Simulation summary

At the MACE-MPA-0 (machine-learned potential) level, CuAgGe4P6 (Cm) shows a formation energy from the elements of -0.05 eV/atom.